First-principles data

ScGa3O6 (#8); DFT (r2SCAN); crystallographic density Dx: 5.22 g/cc; energy above the convex hull of competing phases: 18 meV per atom; cohesive energy per atom: 5.47 eV/atom